Formula & Space group & System & Theory & Remark & Result & expt. \\
\hline
GeHf2O6 & C222 & - & HSE06 & - & calculated VBM–CBM gap 5.96 eV & - \\
In2GaAlAs4 & Pmm2 & - & PBEsol & - & E_f -0.27 eV atom⁻¹ & - \\
ScBiSe2Te & R3m & - & PET-OMat-S+D3(BJ) (machine-learned potential) & - & bulk modulus B 42 GPa & - \\
cubic lanthanum cobaltate & Pm-3m & - & PBEsol & - & magnetic moment 0.27 μ_B/atom & LaCoO3 (phase not stated): saturation moment per atom 0.14 μB (film, 10 K, epitaxially strained on LSAT(111)) \\
wurtzite zinc monosulfide & - & +1% biaxial strain in the (0001) plane & PBE & - & calculated E_g (direct) 2.050 eV & unstrained ZnS (2H, P63mc): band gap 3.91 eV (2 K, gap at Gamma) \\
hexagonal ZrCuPb & P63/mmc & +2.4% biaxial strain in the (0001) plane & PW91 & - & average DOS within approximately ±0.2 eV of the Fermi level 0.447 states/eV per atom; strain energy 12.33 meV/atom; average in-plane stress (tensile positive) 3.605 GPa & - \\
BaSrZr2O6 & Amm2 & +2% biaxial strain in the (001) plane & AM05 & - & calculated VBM–CBM gap 2.92 eV & - \\
CaZrSi2 & Amm2 & +2% biaxial strain in the (001) plane & PBE & - & total DOS at the Fermi energy 0.499 states/eV per atom; mean Fermi velocity ⟨v_F⟩ 3.984 10⁵ m/s & - \\
monoclinic Mg2InVO6 & Cc & - & r2SCAN & - & shortest bond length from O to its first coordination sphere 1.714 Å; distance from oxygen to the furthest atom in its first coordination sphere 2.152 Å & - \\
rhombohedral ordered In0.5Al0.5As0.5Sb0.5 & R3m & +4.5% shear strain between [0001] and [11-20] & PBEsol & - & strain energy 4.202 meV/atom; shear stress 1.050 GPa & - \\
cubic TlMnF3 (thallium manganese trifluoride) & Pm-3m & - & LDA & - & magnetic moment 0.00 μ_B/atom & - \\
TaNb3C2N2 & I4/mmm & -1.5% biaxial strain in the (001) plane & PBEsol & doubtful & strain energy 13.13 meV/atom & - \\
monoclinic BiSbSe3 & Cm & - & PBE+D3(BJ) & - & E_f -0.28 eV atom⁻¹ & - \\
orthorhombic BiVSe4 & Cmmm & - & MACE-MPA-0 (machine-learned potential) & without LO-TO splitting & highest optical phonon frequency at Γ 199 1/cm & - \\
trigonal Mo2NiCo & P3m1 & - & r2SCAN & - & atomic volume 13.4 Å³/atom & - \\
cubic YCu2Lu & Fm-3m & - & PBE & - & bulk modulus B 75 GPa & - \\
monoclinic GeSi3C3Sn & Cm & +0.75% biaxial strain in the (001) plane & PET-OMAD-S (machine-learned potential) & - & atomic volume 14.1 Å³/atom & - \\
tetragonal ordered Ba0.5Ca0.5F2 & P4/mmm & +2% biaxial strain in the (001) plane & r2SCAN & - & relative change in the (001) interplanar spacing -1.389 % & - \\
trigonal Mg2SiO4 (dimagnesium silicate) & P-3m1 & +2% uniaxial strain along [0001], other dimensions held & PBE+D3(BJ) & - & average electron effective mass 0.39 m_e & - \\
monoclinic ordered Mg0.5Zn0.5WO4 & P2 & - & HSE06 & - & calculated E_g (direct) 4.349 eV & - \\
monoclinic ordered CoNiSi0.5Ge1.5 & Pm & - & AM05 & doubtful: it includes the strain energy of another functional's geometry & E_f -0.41 eV atom⁻¹ & - \\
hexagonal TiNbCo6 & P63/mmc & - & PBE & - & largest single-site spin moment (m_max) 0.940 Bohr magnetons & - \\
cristobalite-like boron orthophosphate & - & - & HSE06@PBE & - & calculated VBM–CBM gap 9.42 eV & - \\
TaNbW2Se8 & Pm & - & r2SCAN & - & ρ 8.366 g cm⁻³; ⟨d_NN⟩ 2.519 Å; unit cell dimension a 5.762 Å; cell parameter along the b axis 3.400 Å; c-axis lattice parameter 12.90 Å; lattice parameter β (conventional cell) 90.04 deg & - \\
monoclinic SnSi2Ge3 & Cc & - & revPBE & - & E_f 0.05 eV atom⁻¹ & - \\
trigonal WTaSeTe3 & P3m1 & - & r2SCAN & doubtful: it includes the strain energy of another functional's geometry & E_f -0.31 eV atom⁻¹ & - \\
cubic barium metatitanate & Pm-3m & - & r2SCAN & - & Hill-averaged Poisson ratio 0.231; longitudinal sound velocity v_l (polycrystalline) 7.527 km s⁻¹; transverse elastic wave velocity in the polycrystal 4.454 km s⁻¹; elastic Debye temperature θ_D 628.3 K & BaTiO3 (P4mm): Poisson's ratio 0.31 (ceramic, density 5.5 g/cm3), longitudinal speed of sound 5.47 km/s (thickness mode of piezoelectric plate), transverse speed of sound 3160 m/s (298 K, poled ceramic, constant D (piezoelectrically stiffened)) \\
YScInN3 & I4mm & -2% biaxial strain in the (100) plane & PBE & doubtful & ε_s 102.7 & - \\
cubic barium metastannate & Pm-3m & +3% biaxial strain in the (111) plane, other dimensions held & PET-MAD-S 1.6 (machine-learned potential) & - & strain energy 27.23 meV/atom; average in-plane stress (tensile positive) 9.637 GPa & - \\
monoclinic Ru2NbVN4 & Cm & +2.4% biaxial strain in the (001) plane, other dimensions held & r2SCAN & - & calculated VBM–CBM gap 0.00 eV & - \\
trigonal ordered Zn0.75Hg0.25Se0.25S0.25Te0.5 & P3m1 & - & PBE0 & - & calculated E_g (direct) 0.883 eV & - \\
orthorhombic Ag12Sn3Sb & Pmm2 & - & PET-OMat-S (machine-learned potential) & - & E_f -0.02 eV atom⁻¹ & - \\